First-principles data

formula  system  method  remark  result
amorphous In-Ga-Zn oxide (In:Ga:Zn = 4:1:1)  O atom (bonded to 2 In, 1 Ga and 1 Zn; to 3 In and 1 Zn without the defect; 1.79 Å from the defect) at interstitial H (charge -1; as a hydroxyl; nearest metals In at 2.4 Å, Zn at 2.5 Å, In at 2.5 Å, In at 2.8 Å and In at 2.9 Å)  HSE06 on r²SCAN geometries  such values missed their lab check; a learned potential made the glass; metals trap two of the electrons, and in HSE06 such forms are almost never as stable as charge +1; includes a lasting rearrangement of the glass  oxygen-17 quadrupolar coupling C_Q -1.61 MHz
glassy In2O3  O atom (bonded to 4 In; 3.58 Å from the defect) at interstitial H (charge +1; as a hydroxyl; nearest metals In at 2.9 Å, In at 2.9 Å, In at 2.9 Å, In at 3.1 Å and In at 3.1 Å)  HSE06 on r²SCAN geometries  such values missed their lab check; a learned potential made the glass  oxygen-17 quadrupolar coupling C_Q -2.16 MHz
amorphous indium-gallium oxide (1:1 In:Ga)  O atom (bonded to 1 In and 2 Ga; 3.36 Å from the defect) at interstitial H (charge +1; as a hydroxyl; nearest metals In at 2.6 Å, In at 2.7 Å, Ga at 2.8 Å, In at 2.8 Å and Ga at 2.9 Å)  r2SCAN meta-GGA  such values missed their lab check; a learned potential made the glass  oxygen-17 quadrupolar coupling C_Q 5.87 MHz; electric-field-gradient (EFG) asymmetry η 0.26
amorphous In-Ga-Zn oxide (In:Ga:Zn = 2:2:1)  O atom (of a hydroxyl; neighbours Zn at 2.00 Å (which has 4 O), Ga at 2.01 Å (6 O), In at 2.31 Å (6 O); H at 0.975 Å; 0.98 Å from the defect) at interstitial H (charge -1; as a hydroxyl; nearest metals Ga at 2.4 Å, In at 2.4 Å, Zn at 2.5 Å, Zn at 2.7 Å and In at 3.1 Å)  HSE06 on r²SCAN geometries  such values missed their lab check; a learned potential made the glass; metals trap two of the electrons, and in HSE06 such forms are almost never as stable as charge +1; includes a lasting rearrangement of the glass  oxygen-17 quadrupolar coupling C_Q -5.33 MHz; electric-field-gradient (EFG) asymmetry η 0.34
amorphous indium-gallium oxide (3:1 In:Ga)  O atom (bonded to 2 In and 2 Ga; to 1 In and 2 Ga without the defect; 3.50 Å from the defect) at an O vacancy (charge +2; the missing O was bonded to 1 In and 2 Ga; nearest metals Ga at 2.0 Å, Ga at 2.1 Å, In at 2.2 Å, Ga at 3.2 Å and In at 3.2 Å)  LAK on r²SCAN geometries  such values missed their lab check; a learned potential made the glass  oxygen-17 quadrupolar coupling C_Q -2.61 MHz
a-InGaZnO4 (cooling rate 3 K/ps)  O atom (bonded to 3 In; 2.91 Å from the defect) at interstitial H (charge -1; as H on metal; nearest metals In at 1.8 Å, Ga at 1.9 Å, Ga at 2.5 Å, Ga at 2.8 Å and In at 3.8 Å)  HSE06 on r²SCAN geometries  such values missed their lab check; a learned potential made the glass; usually not the lowest form at this charge; includes a lasting rearrangement of the glass; the sign means little, as η is near 1  oxygen-17 quadrupolar coupling C_Q 4.48 MHz
In-Ga-Zn oxide (amorphous, 10:1:1 metal atomic ratio)  O atom (bonded to 4 In at 2.14 to 2.23 Å), sample 4, generated by quenching, no defect introduced  r2SCAN meta-GGA  such values missed their lab check; a learned potential made the glass  oxygen-17 quadrupolar coupling C_Q 1.35 MHz; electric-field-gradient (EFG) asymmetry η 0.70
amorphous indium-gallium oxide (2:1 In:Ga)  O atom (bonded to 1 In and 2 Ga; to 1 In and 3 Ga without the defect; 3.64 Å from the defect) at interstitial H (charge -1; as a hydroxyl; nearest metals In at 2.4 Å, In at 2.5 Å, In at 2.6 Å, Ga at 2.8 Å and In at 3.1 Å)  LAK on r²SCAN geometries  such values missed their lab check; a learned potential made the glass; the structure isn't a minimum in HSE06; it may ionize in a larger cell; metals trap two of the electrons, and in HSE06 such forms are almost never as stable as charge +1  oxygen-17 quadrupolar coupling C_Q -2.80 MHz